First-principles data

Crystal, Symmetry, System, Method, Remark, Result
orthorhombic bismuth oxysulfide, Pnnm, +0.5% biaxial strain in the (100) plane, GGA-PBEsol, -, "ΔE vs. the undeformed cell 0.325 meV/atom; average in-plane normal stress (+ tensile, − compressive) 0.783 GPa"
monoclinic MgHg7O8, Cm, -, LAK, doubtful, hole effective mass (harmonic mean over directions) 1.719 m0